First-principles data

VFe₁₄Al in Pm3̄m by r2SCAN → volume per atom 11.8 Å³ per atom